Computed values

Compound	Symmetry	System	Functional	Calculated direct band gap [eV]
LiMg6GaO8	P4/mmm	-	PBEsol+U	2.780
TiSiO4 (titanium orthosilicate)	R-3m	at 8 GPa	r2SCANh	4.675